melt-quenched amorphous InGaZnO₄ (quench rate 270 K/ps), O atom (bonded to 3 In and 1 Ga; 3.36 Å from the defect) at an O vacancy (charge 0; the missing O was bonded to 2 In and 1 Ga; nearest metals Ga at 1.7 Å, In at 2.0 Å, In at 2.5 Å, Zn at 2.9 Å and In at 3.0 Å) / r2SCAN (remark: not checked against measurements; a learned potential made the glass; with the core hole its sign may differ) / O 1s BE shift (initial state only) vs. mean O BE of the defect-free film: 0.73 eV / initial-state oxygen 1s core-electron binding energy minus that of the same atom without the defect: 0.21 eV